DFT results

KNp2I6 in P-31m, no. 162 was studied in r²SCAN+rVV10, where its local magnetic moment on Np equals 4.16 μ_B.